[r²SCAN] a-InGaZnO₄ obtained at a quenching rate of 3 K ps⁻¹, O atom (bonded to 1 In, 2 Ga and 1 Zn; 3.74 Å from the defect) at an O vacancy holding one H (charge -1; as H on metal; the missing O was bonded to 3 In; nearest metals In at 1.6 Å, In at 2.1 Å, In at 2.2 Å, Ga at 2.9 Å and Ga at 3.5 Å) (remark: not checked against measurements; a learned potential made the glass; metals trap two of the electrons, and in HSE06 such forms are almost never as stable as charge +1; without the cell's charged background, about 0.2 eV higher per unit of positive charge; with the core hole its sign may differ): initial-state contribution to the O 1s binding energy shift from the average over O atoms in the defect-free film = 0.51 eV, initial-state chemical shift of the O 1s XPS binding energy from the same atom's defect-free value = 0.04 eV